We ran DFT-PBEsol on α-MgPd3 (I4/mmm) (r2SCAN structure) and found that its ρ₀λ product along a (constant mean free path approximation) is 10.5 ×10⁻¹⁶ Ω m², its (ρ₀λ)_c, constant mean free path is 20.7 ×10⁻¹⁶ Ω m² and its resistivity times electron mean free path (same λ for all states, from the directional mean of the conductivity) is 12.6 ×10⁻¹⁶ Ω m².

When CaPtIn (Pnma) (r2SCAN structure, axes b < a < c) is calculated with DFT-HSE06, the ρ₀λ product along a (constant mean free path approximation) is 18.7 ×10⁻¹⁶ Ω m², the resistivity–mean free path product for transport along b, constant-λ approximation is 11.7 ×10⁻¹⁶ Ω m², the (ρ₀λ)_c, constant mean free path is 23.4 ×10⁻¹⁶ Ω m² and the resistivity times electron mean free path (same λ for all states, from the directional mean of the conductivity) is 16.6 ×10⁻¹⁶ Ω m².

We ran LAK on body-centered cubic Mo (remark: not checked against measurements) and found that its ρ₀λ product (constant mean free path approximation) is 6.46 ×10⁻¹⁶ Ω m².

When GaNb4S8 (F-43m) (r2SCAN structure) is calculated with LAK, the ρ₀λ product (constant mean free path approximation) is 44.3 ×10⁻¹⁶ Ω m².

When NaPb3 (Pm-3m) (r2SCAN structure) is calculated with LAK, the ρ₀λ product (constant mean free path approximation) is 10.2 ×10⁻¹⁶ Ω m².

We ran r²SCAN + spin-orbit coupling on D8m W5Si3 (remark: not checked against measurements) and found that its ρ₀λ product along a (constant mean free path approximation) is 15.9 ×10⁻¹⁶ Ω m², its (ρ₀λ)_c, constant mean free path is 19.3 ×10⁻¹⁶ Ω m² and its product of bulk resistivity and electron mean free path, averaged over current directions, with constant mean free path is 16.9 ×10⁻¹⁶ Ω m².

We ran r²SCAN + spin-orbit coupling on BaAu (Pnma) (r2SCAN structure, axes b < c < a) and found that its ρ₀λ product along a (constant mean free path approximation) is 36.7 ×10⁻¹⁶ Ω m², its resistivity–mean free path product for transport along b, constant-λ approximation is 25.3 ×10⁻¹⁶ Ω m², its (ρ₀λ)_c, constant mean free path is 34.8 ×10⁻¹⁶ Ω m² and its resistivity times electron mean free path (same λ for all states, from the directional mean of the conductivity) is 31.4 ×10⁻¹⁶ Ω m².

We ran LAK on Na (P6_3/mmc) (r2SCAN structure) and found that its ρ₀λ product along a (constant mean free path approximation) is 14.3 ×10⁻¹⁶ Ω m², its (ρ₀λ)_c, constant mean free path is 14.3 ×10⁻¹⁶ Ω m² and its resistivity times electron mean free path (same λ for all states, from the directional mean of the conductivity) is 14.3 ×10⁻¹⁶ Ω m².

When NaHg2 (P6/mmm) (r2SCAN structure) is calculated with DFT-PBEsol (remark: the lattice has imaginary phonons at 295 K in one or more functionals), the ρ₀λ product along a (constant mean free path approximation) is 15.2 ×10⁻¹⁶ Ω m², the (ρ₀λ)_c, constant mean free path is 10.3 ×10⁻¹⁶ Ω m² and the resistivity times electron mean free path (same λ for all states, from the directional mean of the conductivity) is 13.1 ×10⁻¹⁶ Ω m².

We ran LAK on Cu7Cd4As (Pnnm) (r2SCAN structure, axes c < a < b) and found that its ρ₀λ product along a (constant mean free path approximation) is 19.7 ×10⁻¹⁶ Ω m², its resistivity–mean free path product for transport along b, constant-λ approximation is 16.3 ×10⁻¹⁶ Ω m², its (ρ₀λ)_c, constant mean free path is 17.6 ×10⁻¹⁶ Ω m² and its resistivity times electron mean free path (same λ for all states, from the directional mean of the conductivity) is 17.8 ×10⁻¹⁶ Ω m².

We ran DFT-PBEsol on YIrGe2 (Immm) (r2SCAN structure, axes a < b < c) and found that its ρ₀λ product along a (constant mean free path approximation) is 13.4 ×10⁻¹⁶ Ω m², its resistivity–mean free path product for transport along b, constant-λ approximation is 44.7 ×10⁻¹⁶ Ω m², its (ρ₀λ)_c, constant mean free path is 46.8 ×10⁻¹⁶ Ω m² and its resistivity times electron mean free path (same λ for all states, from the directional mean of the conductivity) is 25.3 ×10⁻¹⁶ Ω m².

When BaCu (P6_3/mmc) (r2SCAN structure) is calculated with DFT-HSE06 (remark: without dispersion, so weakly bound layers or chains may lie too far apart), the ρ₀λ product along a (constant mean free path approximation) is 34.1 ×10⁻¹⁶ Ω m², the (ρ₀λ)_c, constant mean free path is 33.3 ×10⁻¹⁶ Ω m² and the resistivity times electron mean free path (same λ for all states, from the directional mean of the conductivity) is 33.9 ×10⁻¹⁶ Ω m².

When YRuSi (Pnma) (r2SCAN structure, axes b < a < c) is calculated with DFT-PBEsol, the ρ₀λ product along a (constant mean free path approximation) is 29.3 ×10⁻¹⁶ Ω m², the resistivity–mean free path product for transport along b, constant-λ approximation is 11.9 ×10⁻¹⁶ Ω m², the (ρ₀λ)_c, constant mean free path is 16.6 ×10⁻¹⁶ Ω m² and the resistivity times electron mean free path (same λ for all states, from the directional mean of the conductivity) is 16.8 ×10⁻¹⁶ Ω m².

When Mg4Rh7P6 (Im-3m) (r2SCAN structure) is calculated with DFT-PBEsol, the ρ₀λ product (constant mean free path approximation) is 28.8 ×10⁻¹⁶ Ω m².

When MnP-type WP (r2SCAN structure, axes b < a < c) is calculated with DFT-PBEsol, the ρ₀λ product along a (constant mean free path approximation) is 12.6 ×10⁻¹⁶ Ω m², the resistivity–mean free path product for transport along b, constant-λ approximation is 15.4 ×10⁻¹⁶ Ω m², the (ρ₀λ)_c, constant mean free path is 26.4 ×10⁻¹⁶ Ω m² and the resistivity times electron mean free path (same λ for all states, from the directional mean of the conductivity) is 16.4 ×10⁻¹⁶ Ω m².

We ran r²SCAN + spin-orbit coupling on WNiP (P-62m) (r2SCAN structure) and found that its ρ₀λ product along a (constant mean free path approximation) is 16.7 ×10⁻¹⁶ Ω m², its (ρ₀λ)_c, constant mean free path is 19.8 ×10⁻¹⁶ Ω m² and its resistivity times electron mean free path (same λ for all states, from the directional mean of the conductivity) is 17.6 ×10⁻¹⁶ Ω m².